LDA run on AlMnP2S6, two-dimensional crystal finished: net magnetization = 0.40 Bohr magnetons per atom
PBEsol run on CoHfSi2W in I-4m2, No. 119 finished: net magnetization = 0.19 Bohr magnetons per atom